First-principles data

Compound  Space group  System  Method  Remark  Result
CuP10  P-1  conduction electrons  HSE06+SOC  -  thermoelectric power at 600 K and a carrier density of 1e+18 cm⁻³ -620 μV/K; thermoelectric power at 600 K and a carrier density of 1e+19 cm⁻³ -422 μV/K; thermoelectric power at 600 K and a carrier density of 1e+20 cm⁻³ -228 μV/K; thermoelectric power at 600 K and a carrier density of 1e+21 cm⁻³ -61 μV/K
lithium hexahydridoplatinate(IV)  Fm-3m  conduction electrons  r2SCAN+SOC  -  thermoelectric power at 600 K and a carrier density of 1e+18 cm⁻³ -564 μV/K; thermoelectric power at 600 K and a carrier density of 1e+19 cm⁻³ -367 μV/K; thermoelectric power at 600 K and a carrier density of 1e+20 cm⁻³ -180 μV/K; thermoelectric power at 600 K and a carrier density of 1e+21 cm⁻³ -52 μV/K
ordered Mg0.5Zn0.5Se  R3m  conduction electrons  HSE06+SOC  -  thermoelectric power at 600 K and a carrier density of 1e+18 cm⁻³ -353 μV/K; thermoelectric power at 600 K and a carrier density of 1e+19 cm⁻³ -169 μV/K; thermoelectric power at 600 K and a carrier density of 1e+20 cm⁻³ -51 μV/K
half-Heusler SnPdTi  F-43m  conduction electrons  HSE06+SOC  -  thermoelectric power at 600 K and a carrier density of 1e+18 cm⁻³ -594 μV/K; thermoelectric power at 600 K and a carrier density of 1e+19 cm⁻³ -462 μV/K; thermoelectric power at 600 K and a carrier density of 1e+20 cm⁻³ -269 μV/K; thermoelectric power at 600 K and a carrier density of 1e+21 cm⁻³ -104 μV/K
barium selenite  P2_1/m  holes  HSE06+SOC  -  thermoelectric power at 600 K and a carrier density of 1e+18 cm⁻³ 732 μV/K; thermoelectric power at 600 K and a carrier density of 1e+19 cm⁻³ 534 μV/K; thermoelectric power at 600 K and a carrier density of 1e+20 cm⁻³ 336 μV/K; thermoelectric power at 600 K and a carrier density of 1e+21 cm⁻³ 150 μV/K
SrGa2As2  P2/m  electrons  HSE06+SOC  -  thermoelectric power at 600 K and a carrier density of 1e+18 cm⁻³ -413 μV/K; thermoelectric power at 600 K and a carrier density of 1e+19 cm⁻³ -243 μV/K; thermoelectric power at 600 K and a carrier density of 1e+20 cm⁻³ -159 μV/K; thermoelectric power at 600 K and a carrier density of 1e+21 cm⁻³ -76 μV/K
anhydrous cadmium sulfate  Cmcm  conduction electrons  r2SCAN+SOC  -  thermoelectric power at 600 K and a carrier density of 1e+18 cm⁻³ -479 μV/K; thermoelectric power at 600 K and a carrier density of 1e+19 cm⁻³ -284 μV/K; thermoelectric power at 600 K and a carrier density of 1e+20 cm⁻³ -113 μV/K
HgZnS2  Pmn21  electrons  HSE06+SOC  -  thermoelectric power at 600 K and a carrier density of 1e+18 cm⁻³ -341 μV/K; thermoelectric power at 600 K and a carrier density of 1e+19 cm⁻³ -160 μV/K; thermoelectric power at 600 K and a carrier density of 1e+20 cm⁻³ -50 μV/K
BaSbO4B  Pnma  conduction electrons  HSE06+SOC  -  thermoelectric power at 600 K and a carrier density of 1e+18 cm⁻³ -666 μV/K; thermoelectric power at 600 K and a carrier density of 1e+19 cm⁻³ -469 μV/K; thermoelectric power at 600 K and a carrier density of 1e+20 cm⁻³ -279 μV/K; thermoelectric power at 600 K and a carrier density of 1e+21 cm⁻³ -126 μV/K
WMoSe4  P-3m1  electrons  HSE06+SOC  -  thermoelectric power at 600 K and a carrier density of 1e+18 cm⁻³ -678 μV/K; thermoelectric power at 600 K and a carrier density of 1e+19 cm⁻³ -480 μV/K; thermoelectric power at 600 K and a carrier density of 1e+20 cm⁻³ -285 μV/K; thermoelectric power at 600 K and a carrier density of 1e+21 cm⁻³ -114 μV/K
indium(II) sulfide  I4/mmm  holes  HSE06+SOC  -  thermoelectric power at 600 K and a carrier density of 1e+18 cm⁻³ 530 μV/K; thermoelectric power at 600 K and a carrier density of 1e+19 cm⁻³ 352 μV/K; thermoelectric power at 600 K and a carrier density of 1e+20 cm⁻³ 172 μV/K; thermoelectric power at 600 K and a carrier density of 1e+21 cm⁻³ 69 μV/K
inverse spinel dizinc stannate  Imma  holes  r2SCAN+SOC  -  thermoelectric power at 600 K and a carrier density of 1e+18 cm⁻³ 774 μV/K; thermoelectric power at 600 K and a carrier density of 1e+19 cm⁻³ 576 μV/K; thermoelectric power at 600 K and a carrier density of 1e+20 cm⁻³ 378 μV/K; thermoelectric power at 600 K and a carrier density of 1e+21 cm⁻³ 176 μV/K
monoclinic indium(II) selenide  C2/m  holes  HSE06+SOC  -  thermoelectric power at 600 K and a carrier density of 1e+18 cm⁻³ 540 μV/K; thermoelectric power at 600 K and a carrier density of 1e+19 cm⁻³ 344 μV/K; thermoelectric power at 600 K and a carrier density of 1e+20 cm⁻³ 170 μV/K; thermoelectric power at 600 K and a carrier density of 1e+21 cm⁻³ 68 μV/K
NbO2  I41/a  holes  HSE06+SOC  -  thermoelectric power at 600 K and a carrier density of 1e+18 cm⁻³ 803 μV/K; thermoelectric power at 600 K and a carrier density of 1e+19 cm⁻³ 605 μV/K; thermoelectric power at 600 K and a carrier density of 1e+20 cm⁻³ 406 μV/K; thermoelectric power at 600 K and a carrier density of 1e+21 cm⁻³ 210 μV/K
chalcopyrite copper indium ditelluride  -  holes  r2SCAN+SOC  The undoped crystal's own electrons and holes change the coefficient by 10 μV/K or more up to 10¹⁸ per cm³ at 600 K and up to 10¹⁹ at 900 K, and the second set's often at heavier doping and lower temperature too. Those values, of which some even have their sign reversed, hang on the gap, and on giving electrons and holes the same relaxation time. r2SCAN usually makes a gap too narrow. HSE06 gives these bands a gap of 0.80 eV  thermoelectric power at 600 K and a carrier density of 1e+18 cm⁻³ 172 μV/K; thermoelectric power at 600 K and a carrier density of 1e+19 cm⁻³ 338 μV/K; thermoelectric power at 600 K and a carrier density of 1e+20 cm⁻³ 167 μV/K; thermoelectric power at 600 K and a carrier density of 1e+21 cm⁻³ 67 μV/K
CdK4Br6  R-3c  holes  r2SCAN+SOC  The holes are so heavy that they may hop rather than move in bands, which the calculation assumes  thermoelectric power at 600 K and a carrier density of 1e+18 cm⁻³ 796 μV/K; thermoelectric power at 600 K and a carrier density of 1e+19 cm⁻³ 598 μV/K; thermoelectric power at 600 K and a carrier density of 1e+20 cm⁻³ 400 μV/K; thermoelectric power at 600 K and a carrier density of 1e+21 cm⁻³ 202 μV/K
tribarium silicate  I4/mcm  holes  HSE06+SOC  -  thermoelectric power at 600 K and a carrier density of 1e+18 cm⁻³ 794 μV/K; thermoelectric power at 600 K and a carrier density of 1e+19 cm⁻³ 595 μV/K; thermoelectric power at 600 K and a carrier density of 1e+20 cm⁻³ 397 μV/K; thermoelectric power at 600 K and a carrier density of 1e+21 cm⁻³ 201 μV/K
GaCdNd  P-62m  conduction electrons  r2SCAN+SOC  The undoped crystal's own electrons and holes change the coefficient by 10 μV/K or more up to 10²¹ per cm³ at 300 K, up to 10²¹ at 600 K and up to 10²¹ at 900 K, and the second set's often at heavier doping and lower temperature too. Those values hang on the overlap, and on giving electrons and holes the same relaxation time. r2SCAN can close a real gap. In the DFT code and without spin-orbit coupling, HSE06 gives these bands no gap  thermoelectric power at 600 K and a carrier density of 1e+18 cm⁻³ -28 μV/K; thermoelectric power at 600 K and a carrier density of 1e+19 cm⁻³ -29 μV/K; thermoelectric power at 600 K and a carrier density of 1e+20 cm⁻³ -31 μV/K; thermoelectric power at 600 K and a carrier density of 1e+21 cm⁻³ -38 μV/K
double perovskite ScKCs2Cl6  -  holes  HSE06+SOC  -  thermoelectric power at 600 K and a carrier density of 1e+18 cm⁻³ 798 μV/K; thermoelectric power at 600 K and a carrier density of 1e+19 cm⁻³ 599 μV/K; thermoelectric power at 600 K and a carrier density of 1e+20 cm⁻³ 401 μV/K; thermoelectric power at 600 K and a carrier density of 1e+21 cm⁻³ 202 μV/K
ordered In0.5Al0.5Se  I4/mcm  holes  HSE06+SOC  -  thermoelectric power at 600 K and a carrier density of 1e+18 cm⁻³ 1 μV/K; thermoelectric power at 600 K and a carrier density of 1e+19 cm⁻³ 2 μV/K; thermoelectric power at 600 K and a carrier density of 1e+20 cm⁻³ 16 μV/K; thermoelectric power at 600 K and a carrier density of 1e+21 cm⁻³ 58 μV/K
ordered Mg0.5Cd0.5Se  R3m  holes  HSE06+SOC  -  thermoelectric power at 600 K and a carrier density of 1e+18 cm⁻³ 600 μV/K; thermoelectric power at 600 K and a carrier density of 1e+19 cm⁻³ 404 μV/K; thermoelectric power at 600 K and a carrier density of 1e+20 cm⁻³ 223 μV/K; thermoelectric power at 600 K and a carrier density of 1e+21 cm⁻³ 89 μV/K
Ca4Se3S  P4/mmm  electrons  HSE06+SOC  -  thermoelectric power at 600 K and a carrier density of 1e+18 cm⁻³ -579 μV/K; thermoelectric power at 600 K and a carrier density of 1e+19 cm⁻³ -382 μV/K; thermoelectric power at 600 K and a carrier density of 1e+20 cm⁻³ -193 μV/K; thermoelectric power at 600 K and a carrier density of 1e+21 cm⁻³ -60 μV/K
TaAgTeO6  P-31c  conduction electrons  HSE06+SOC  -  thermoelectric power at 600 K and a carrier density of 1e+18 cm⁻³ -616 μV/K; thermoelectric power at 600 K and a carrier density of 1e+19 cm⁻³ -418 μV/K; thermoelectric power at 600 K and a carrier density of 1e+20 cm⁻³ -222 μV/K; thermoelectric power at 600 K and a carrier density of 1e+21 cm⁻³ -52 μV/K
Bi2TbLi3  P-3m1  holes  HSE06  -  thermoelectric power at 600 K and a carrier density of 1e+18 cm⁻³ 9 μV/K; thermoelectric power at 600 K and a carrier density of 1e+19 cm⁻³ 41 μV/K; thermoelectric power at 600 K and a carrier density of 1e+20 cm⁻³ 78 μV/K
SnSr6O8  Fm-3m  holes  r2SCAN+SOC  -  thermoelectric power at 600 K and a carrier density of 1e+18 cm⁻³ 793 μV/K; thermoelectric power at 600 K and a carrier density of 1e+19 cm⁻³ 595 μV/K; thermoelectric power at 600 K and a carrier density of 1e+20 cm⁻³ 397 μV/K; thermoelectric power at 600 K and a carrier density of 1e+21 cm⁻³ 202 μV/K
niobium diantimonide  C2/m  conduction electrons  HSE06+SOC  -  thermoelectric power at 600 K and a carrier density of 1e+18 cm⁻³ -33 μV/K; thermoelectric power at 600 K and a carrier density of 1e+19 cm⁻³ -35 μV/K; thermoelectric power at 600 K and a carrier density of 1e+20 cm⁻³ -57 μV/K; thermoelectric power at 600 K and a carrier density of 1e+21 cm⁻³ -48 μV/K
MgSb2Te4  R-3m  electrons  r2SCAN+SOC  The undoped crystal's own electrons and holes change the coefficient by 10 μV/K or more up to 10¹⁸ per cm³ at 600 K and up to 10¹⁹ at 900 K, and the second set's often at heavier doping and lower temperature too. Those values hang on the gap, and on giving electrons and holes the same relaxation time. r2SCAN usually makes a gap too narrow. HSE06 gives these bands a gap of 0.48 eV  thermoelectric power at 600 K and a carrier density of 1e+18 cm⁻³ -361 μV/K; thermoelectric power at 600 K and a carrier density of 1e+19 cm⁻³ -306 μV/K; thermoelectric power at 600 K and a carrier density of 1e+20 cm⁻³ -203 μV/K; thermoelectric power at 600 K and a carrier density of 1e+21 cm⁻³ -104 μV/K
SnAsO4F  Pnma  holes  r2SCAN+SOC  -  thermoelectric power at 600 K and a carrier density of 1e+18 cm⁻³ 779 μV/K; thermoelectric power at 600 K and a carrier density of 1e+19 cm⁻³ 581 μV/K; thermoelectric power at 600 K and a carrier density of 1e+20 cm⁻³ 383 μV/K; thermoelectric power at 600 K and a carrier density of 1e+21 cm⁻³ 189 μV/K
zirconium disulfate  Pnma  conduction electrons  HSE06+SOC  -  thermoelectric power at 600 K and a carrier density of 1e+18 cm⁻³ -731 μV/K; thermoelectric power at 600 K and a carrier density of 1e+19 cm⁻³ -533 μV/K; thermoelectric power at 600 K and a carrier density of 1e+20 cm⁻³ -335 μV/K; thermoelectric power at 600 K and a carrier density of 1e+21 cm⁻³ -139 μV/K
glaserite-type tripotassium sodium diselenate  P-3m1  holes  r2SCAN+SOC  The holes are so heavy that they may hop rather than move in bands, which the calculation assumes  thermoelectric power at 600 K and a carrier density of 1e+18 cm⁻³ 875 μV/K; thermoelectric power at 600 K and a carrier density of 1e+19 cm⁻³ 677 μV/K; thermoelectric power at 600 K and a carrier density of 1e+20 cm⁻³ 479 μV/K; thermoelectric power at 600 K and a carrier density of 1e+21 cm⁻³ 280 μV/K
CrBa3O6  Cmc2_1  holes  HSE06+SOC  -  thermoelectric power at 600 K and a carrier density of 1e+18 cm⁻³ 720 μV/K; thermoelectric power at 600 K and a carrier density of 1e+19 cm⁻³ 521 μV/K; thermoelectric power at 600 K and a carrier density of 1e+20 cm⁻³ 321 μV/K; thermoelectric power at 600 K and a carrier density of 1e+21 cm⁻³ 108 μV/K
Ag3TaTe4  P-43m  holes  HSE06+SOC  -  thermoelectric power at 600 K and a carrier density of 1e+18 cm⁻³ 576 μV/K; thermoelectric power at 600 K and a carrier density of 1e+19 cm⁻³ 379 μV/K; thermoelectric power at 600 K and a carrier density of 1e+20 cm⁻³ 198 μV/K; thermoelectric power at 600 K and a carrier density of 1e+21 cm⁻³ 73 μV/K